With r²SCAN+rVV10, we obtain for the ligand transfer O* + SF4 → O-SF3* + F*, which hands F to a top Ni atom (originally bonded to 5 O) on bare (100) facet of NiO (1.38 nm² surface cell) a Bader charge of the reacting Ni at the TS of 1.31 e, a Bader charge of the reacting O at the TS of -1.25 e, a Bader charge of the reacting S at the TS of 2.33 e and a Bader charge of the reacting F at the TS of -0.72 e.